Calculated properties

crystal	theory	result
Rh (001) bonded to MgCO3 (10−14)	r²SCAN+rVV10 with HSE06 band edges	Schottky barrier Φn 2.95 eV
rhombohedral NiS (02-21) grown on orthorhombic GeS (100)	r²SCAN+rVV10	shortest film–substrate distance 2.20 Å; potential step due to the interface dipole 0.930 eV